Simulation summary

scheelite-type zirconium orthogermanate (under biaxial strain of +1.6% in the (100) plane) was studied in rigid-ion Morse (force field), where its energy difference ΔE with respect to the unstrained lattice equals 7.067 meV per atom and its average in-plane normal stress (+ tensile, − compressive) equals 6.428 GPa.
Within OFR2, AgNi2VS4 [P-42m] (+2.4% uniaxial deformation along [110], cell otherwise fixed) is found to have a net magnetization of 0.24 μ_B/atom.